DFT results

compound & space group & functional & reflection dip wavelength λ_dip [nm] & dip reflectance [%] \\
\hline
YbBe2Si2 & P4/nmm & DFT (r2SCAN) & 440 & 45 \\